First-principles data

ωB97M-V//ωB97X-D3(BJ) run on the gas-phase dissociative electron attachment e⁻ + YCl3(PH3) → YCl2(PH3) + Cl⁻ (remark: not checked against measurements) finished: thermochemical threshold energy at 0 K = 2.18 eV
PBE0-D3(BJ)//ωB97X-D3(BJ) run on gas-phase dissociative electron attachment e⁻ + Hf(EtCp)(NMe2) → Hf(EtCp) + NMe2⁻ (remark: not checked against measurements) finished: thermochemical threshold energy at 0 K = 3.37 eV
PBE0-D3(BJ)//ωB97X-D3(BJ) run on the gas-phase dissociative ionization e⁻ + HfCpBr3 → HfCpBr2⁺ + Br + 2 e⁻ (remark: not checked against measurements) finished: thermochemical threshold energy at 0 K = 11.00 eV
PBE0-D3(BJ)//ωB97X-D3(BJ) run on gas-phase dissociative ionization e⁻ + Si(OH)(OEt)2 → Si(OEt)2 + OH⁺ + 2 e⁻ (remark: not checked against measurements) finished: thermochemical threshold energy at 0 K = 16.35 eV
ωB97M-V//ωB97X-D3(BJ) run on the gas-phase dissociative electron attachment e⁻ + GaCl(OH) → GaCl⁻ + OH (remark: not checked against measurements) finished: thermochemical threshold energy at 0 K = 1.82 eV
ωB97M-V//ωB97X-D3(BJ) run on gas-phase ion-pair dissociation e⁻ + AlCl2(NH2) → AlCl(NH2)⁺ + Cl⁻ + e⁻ (remark: not checked against measurements) finished: thermochemical threshold energy at 0 K = 8.76 eV
ωB97M-V//ωB97X-D3(BJ) run on the gas-phase ion-pair formation e⁻ + MoCl3(NMe2) → MoCl2(NMe2)⁺ + Cl⁻ + e⁻ (remark: not checked against measurements) finished: thermochemical threshold energy at 0 K = 7.52 eV
PBE0-D3(BJ)//ωB97X-D3(BJ) run on gas-phase dissociative electron attachment e⁻ + SiMe(NMe2)3 → SiMe(NMe2)2⁻ + NMe2 (remark: not checked against measurements) finished: thermochemical threshold energy at 0 K = 3.16 eV
B2GP-PLYP-D3(BJ)//ωB97X-D3(BJ) run on gas-phase ion-pair formation e⁻ + Si(allyl)Cl3 → SiCl3⁻ + allyl⁺ + e⁻ (remark: not checked against measurements) finished: thermochemical threshold energy at 0 K = 8.42 eV
ωB97M-V//ωB97X-D3(BJ) run on the gas-phase dissociative ionization e⁻ + NbCl4(SMe) → NbCl3(SMe) + Cl⁺ + 2 e⁻ (remark: not checked against measurements) finished: thermochemical threshold energy at 0 K = 15.78 eV
CCSD(T)//ωB97X-D3(BJ) run on the gas-phase dissociative ionization e⁻ + GaF3(C2H4) → GaF3⁺ + C2H4 + 2 e⁻ (remark: not checked against measurements) finished: thermochemical threshold energy at 0 K = 14.87 eV
ωB97M-V//ωB97X-D3(BJ) run on electron-induced cleavage of a free TaCl5(NH3) molecule into neutral TaCl5, the NH3⁺ fragment ion and 2 outgoing electrons (remark: not checked against measurements) finished: thermochemical threshold energy at 0 K = 11.34 eV
CCSD(T)//ωB97X-D3(BJ) run on gas-phase dissociative electron attachment e⁻ + SbH2(OMe) → SbH2⁻ + OCH3 (remark: not checked against measurements) finished: thermochemical threshold energy at 0 K = 1.46 eV
CCSD(T)//ωB97X-D3(BJ) run on reaction CHFClI(g) + e⁻ → CHClI⁺(g) + F(g) + 2e⁻ finished: thermochemical threshold energy at 0 K = 12.48 eV
B2GP-PLYP-D3(BJ)//ωB97X-D3(BJ) run on gas-phase dissociative ionization e⁻ + TeMe(CF3) → TeMe + CF3⁺ + 2 e⁻ (remark: not checked against measurements) finished: thermochemical threshold energy at 0 K = 11.23 eV
B2GP-PLYP-D3(BJ)//ωB97X-D3(BJ) run on dissociation of an isolated WCl2Br2 molecule into WCl2Br and Br⁻ upon capture of a free electron (remark: not checked against measurements) finished: thermochemical threshold energy at 0 K = 0.17 eV
ωB97M-V//ωB97X-D3(BJ) run on the gas-phase dissociative electron attachment e⁻ + SnEt → Sn⁻ + C2H5 (remark: not checked against measurements) finished: thermochemical threshold energy at 0 K = 0.93 eV
ωB97M-V//ωB97X-D3(BJ) run on gas-phase ion-pair formation e⁻ + InMe2(NMe3) → InMe2⁻ + NMe3⁺ + e⁻ (remark: not checked against measurements) finished: thermochemical threshold energy at 0 K = 7.18 eV
r²SCAN-D4//ωB97X-D3(BJ) run on the gas-phase dissociative ionization e⁻ + TiCl4(OMe2) → TiCl4⁺ + Me2O + 2 e⁻ (remark: not checked against measurements) finished: thermochemical threshold energy at 0 K = 11.50 eV
CCSD(T)//ωB97X-D3(BJ) run on reaction SiHFBr2(g) + e⁻ → SiFBr2⁺(g) + H(g) + 2e⁻ (remark: not checked against measurements) finished: thermochemical threshold energy at 0 K = 11.81 eV
CCSD(T)//ωB97X-D3(BJ) run on I atom elimination from CHI2 upon gas-phase electron capture to leave the CHI⁻ anion (remark: not checked against measurements) finished: thermochemical threshold energy at 0 K = 0.72 eV
ωB97M-V//ωB97X-D3(BJ) run on the gas-phase dissociative electron attachment e⁻ + ZnH(SMe) → Zn(SMe)⁻ + H (remark: not checked against measurements) finished: thermochemical threshold energy at 0 K = 1.67 eV
ωB97M-V//ωB97X-D3(BJ) run on reaction Fe(OH)2(g) + e⁻ → Fe(OH)(g) + OH⁻(g) (remark: not checked against measurements; a ground state's spin is unsure) finished: thermochemical threshold energy at 0 K = 2.96 eV
ωB97M-V//ωB97X-D3(BJ) run on gas-phase dissociative electron attachment e⁻ + Al(SiMe3)Cl → Al(SiMe3) + Cl⁻ (remark: not checked against measurements) finished: thermochemical threshold energy at 0 K = 0.39 eV